First-principles data

| formula | symmetry | theory | mean atomic volume [Å³ per atom] |
|---|---|---|---|
| HgTa<sub>2</sub>S<sub>4</sub> | P1, no. 1 | r²SCAN+rVV10 | 21.0 |